First-principles data

ωB97X-D3(BJ) gives IrCl(CO)2 + CH4 → IrH(CH3)Cl(CO)2 (gas phase, oxidative addition) a reaction entropy at 298 K and 1 bar of -132.1 J/(mol K) and a zero-point contribution to the reaction enthalpy of 1.2 kJ/mol.

ωB97X-D3(BJ) predicts that the gas-phase ligand exchange Ti(CH3)Cl3 + SiH3N(CH3)2 → Ti(N(CH3)2)Cl3 + SiH3CH3 has a reaction entropy at 298 K and 1 bar of -12.4 J/(mol K) and a zero-point contribution to the reaction enthalpy of 2.7 kJ/mol.

ωB97X-D3(BJ) gives the protolytic elimination of HBr from TaBr2Cl3 + HCl to form TaBrCl4 in the gas phase a reaction entropy at 298 K and 1 bar of 2.2 J/(mol K) and a zero-point contribution to the reaction enthalpy of -0.6 kJ/mol.

ωB97X-D3(BJ) predicts that the gas-phase reaction between SiH2I2 and SiHCl yielding the insertion product SiH2ClSiHI2 has a reaction entropy at 298 K and 1 bar of -158.8 J/(mol K) and a zero-point contribution to the reaction enthalpy of 9.7 kJ/mol.

ωB97X-D3(BJ) predicts that the gas-phase protolysis MoCl3I + HI → MoCl2I2 + HCl has a reaction entropy at 298 K and 1 bar of -2.2 J/(mol K) and a zero-point contribution to the reaction enthalpy of 2.2 kJ/mol.

ωB97X-D3(BJ) gives the gas-phase protolysis PtHCl(CO)2 + H2 → PtH2(CO)2 + HCl a reaction entropy at 298 K and 1 bar of 21.4 J/(mol K) and a zero-point contribution to the reaction enthalpy of 6.3 kJ/mol.

ωB97X-D3(BJ) predicts that the gas-phase ligand exchange Rh(C2H4)2Cp + Al(CH3)3 → Rh(C2H4)2(CH3) + Al(CH3)2Cp has a reaction entropy at 298 K and 1 bar of 6.1 J/(mol K).

ωB97X-D3(BJ) gives the gas-phase ligand exchange SiH(N(CH3)2)3 + Si2H6 ⟶ SiH2(N(CH3)2)2 + CH3N(CH3)SiH2SiH3 a reaction entropy at 298 K and 1 bar of 36.1 J/(mol K) and a zero-point contribution to the reaction enthalpy of 1.8 kJ/mol.

ωB97X-D3(BJ) predicts that the protolytic elimination of CH4 from SiH3CH3 + H2 to form SiH4 in the gas phase has a reaction entropy at 298 K and 1 bar of 5.4 J/(mol K) and a zero-point contribution to the reaction enthalpy of 12.6 kJ/mol.

ωB97X-D3(BJ) predicts that the gas-phase ligand exchange NiCl2 + (CH3)3CNH2 → Ni((CH3)3CNH)Cl + HCl has a reaction entropy at 298 K and 1 bar of -4.0 J/(mol K) and a zero-point contribution to the reaction enthalpy of -14.1 kJ/mol.

ωB97X-D3(BJ) gives SiH2(CH3)(N(CH3)2)(g) + SiH4(g) → SiH3N(CH3)2(g) + SiH3CH3(g) a reaction entropy at 298 K and 1 bar of 17.1 J/(mol K) and a zero-point contribution to the reaction enthalpy of 2.5 kJ/mol.

ωB97X-D3(BJ) predicts that the protolytic elimination of CH3OH from Hf(CH3O)2(NH2)2 + NH3 to form Hf(CH3O)(NH2)3 in the gas phase has a reaction entropy at 298 K and 1 bar of 7.0 J/(mol K) and a zero-point contribution to the reaction enthalpy of 0.6 kJ/mol.

ωB97X-D3(BJ) predicts that the gas-phase reaction between SiCl(CH3)3 and SiHCl yielding the insertion product CH3Si(CH3)2SiHCl2 has a reaction entropy at 298 K and 1 bar of -159.9 J/(mol K) and a zero-point contribution to the reaction enthalpy of 10.4 kJ/mol.

ωB97X-D3(BJ) predicts that the protolytic elimination of HF from WClF5 + HCl to form WCl2F4 in the gas phase has a reaction entropy at 298 K and 1 bar of -8.4 J/(mol K) and a zero-point contribution to the reaction enthalpy of 3.7 kJ/mol.

ωB97X-D3(BJ) predicts that the gas-phase protolysis Sc(MeCp)3 + HI → Sc(MeCp)2I + MeCpH (MeCpH: 1-methylcyclopentadiene) has a reaction entropy at 298 K and 1 bar of 48.4 J/(mol K) and a zero-point contribution to the reaction enthalpy of 11.4 kJ/mol.

ωB97X-D3(BJ) predicts that the gas-phase ligand exchange AlH(CH3CH(CH3)O)(CH3) + AlH3 → AlH2(CH3CH(CH3)O) + AlH2(CH3) has a reaction entropy at 298 K and 1 bar of 22.0 J/(mol K) and a zero-point contribution to the reaction enthalpy of 1.6 kJ/mol.

ωB97X-D3(BJ) predicts that the gas-phase ligand exchange Ir(EtCp)(cod) + AlH3 → IrH(cod) + AlH2(EtCp) (cod: 1,5-cyclooctadiene) has a reaction entropy at 298 K and 1 bar of 56.6 J/(mol K) and a zero-point contribution to the reaction enthalpy of 4.3 kJ/mol.

ωB97X-D3(BJ) gives the gas-phase reaction between GaF3 and SiHCl yielding the insertion product Ga(SiHClF)F2 a reaction entropy at 298 K and 1 bar of -146.5 J/(mol K) and a zero-point contribution to the reaction enthalpy of 11.8 kJ/mol.

ωB97X-D3(BJ) gives the gas-phase ligand exchange Ga(CH3)F2 + Al(CH3)3 → Ga(CH3)2F + Al(CH3)2F a reaction entropy at 298 K and 1 bar of 11.7 J/(mol K) and a zero-point contribution to the reaction enthalpy of 2.1 kJ/mol.

ωB97X-D3(BJ) gives PtCl2(CO) + PH3 → PtH(PH2)Cl2(CO) (gas phase, oxidative addition) (remark: a species has a lower, rearranged form; the bond is only partly broken in the product) a reaction entropy at 298 K and 1 bar of -149.4 J/(mol K) and a zero-point contribution to the reaction enthalpy of 8.5 kJ/mol.

ωB97X-D3(BJ) predicts that the protolytic elimination of CH3OH from Hf(CH3O)4 + N2H4 to form Hf(NH2NH)(CH3O)3 in the gas phase has a reaction entropy at 298 K and 1 bar of 11.3 J/(mol K) and a zero-point contribution to the reaction enthalpy of -1.7 kJ/mol.

PBE0-D3(BJ) gives the gas-phase reaction AlMeCl2 + HF → AlFCl2 + CH4 a reaction entropy at 298 K and 1 bar of -20 J/(mol K).

ωB97X-D3(BJ) predicts that the protolytic elimination of CH3OH from TaH2(CH3O)3 + H2 to form TaH3(CH3O)2 in the gas phase has a reaction entropy at 298 K and 1 bar of 48.4 J/(mol K) and a zero-point contribution to the reaction enthalpy of 14.4 kJ/mol.

ωB97X-D3(BJ) predicts that the gas-phase protolysis W(OH)3F3 + H2O → W(OH)4F2 + HF has a reaction entropy at 298 K and 1 bar of 0.6 J/(mol K) and a zero-point contribution to the reaction enthalpy of -1.5 kJ/mol.

ωB97X-D3(BJ) predicts that the gas-phase ligand exchange WH(O)2Cl + SiH4 → WH2(O)2 + SiH3Cl has a reaction entropy at 298 K and 1 bar of 6.9 J/(mol K) and a zero-point contribution to the reaction enthalpy of 1.6 kJ/mol.

ωB97X-D3(BJ) gives the protolytic elimination of HBr from BBr2NH2 + NH3 to form BBr(NH2)2 in the gas phase a reaction entropy at 298 K and 1 bar of -4.3 J/(mol K) and a zero-point contribution to the reaction enthalpy of -6.2 kJ/mol.

PBE0-D3(BJ) predicts that the gas-phase reaction Hf(OMe)4 + NH3 → Hf(NH2)(OMe)3 + MeOH (remark: not checked against measurements) has a reaction entropy at 298 K and 1 bar of 37 J/(mol K).

ωB97X-D3(BJ) predicts that the gas-phase abstraction Pt(MeCp)(CH3)3 + CF3 → Pt(cyclo[C(CH2)CHCHCHCH])(CH3)3 + CHF3 has a reaction entropy at 298 K and 1 bar of -3.2 J/(mol K) and a zero-point contribution to the reaction enthalpy of -0.8 kJ/mol.

ωB97X-D3(BJ) predicts that the gas-phase reaction HCl + SiF(OSiH3)3 → HF + SiCl(OSiH3)3 (second reactant: a molecular model of a fluoride; surface modeled: silica) has a reaction entropy at 298 K and 1 bar of 7.0 J/(mol K).

ωB97X-D3(BJ) gives the protolytic elimination of C2H6 from AlH(C2H5)2 + H2 to form AlH2(C2H5) in the gas phase a reaction entropy at 298 K and 1 bar of 26.5 J/(mol K) and a zero-point contribution to the reaction enthalpy of 17.1 kJ/mol.

ωB97X-D3(BJ) gives the gas-phase oxidative addition TaHCp2 + HF → TaH2Cp2F a reaction entropy at 298 K and 1 bar of -159.2 J/(mol K) and a zero-point contribution to the reaction enthalpy of 10.6 kJ/mol.

ωB97X-D3(BJ) predicts that the gas-phase reaction between CoCl2 and SiF2 yielding the insertion product Co(SiClF2)Cl (remark: a ground state's spin is unsure) has a reaction entropy at 298 K and 1 bar of -141.5 J/(mol K) and a zero-point contribution to the reaction enthalpy of 6.9 kJ/mol.